r²SCAN+rVV10 predicts that monoclinic Sn2OF2 (space group C2/m) has a mass per unit volume of 5.37 g/cm³, a decomposition energy (negative if stable) of 12 meV/atom and a cohesion energy of 4.35 eV per atom. Measurements on it find a density of 5.11 g/cm³ (single crystal, measured density).
r²SCAN+rVV10 predicts that orthorhombic thallium tetrathiophosphate (space group Cmc21) has a mass per unit volume of 5.91 g/cm³, a decomposition energy (negative if stable) of 42 meV/atom and a cohesion energy of 3.33 eV per atom. Measurements on Tl3PS4 (K3PS4 type, Pnma) find a density of 6.04 g/cm³ (X-ray density, X-ray diffraction).
r²SCAN+U gives orthorhombic CaMn2F6 (space group Pmn21) a mass per unit volume of 3.41 g/cm³ and a decomposition energy (negative if stable) of 73 meV/atom.
r2SCAN gives tetragonal KFe2N2 (space group I4/mmm) a mass per unit volume of 4.34 g/cm³, a decomposition energy (negative if stable) of -16 meV/atom, a cohesion energy of 4.10 eV per atom and a D(EF) of 0.52 per eV per atom.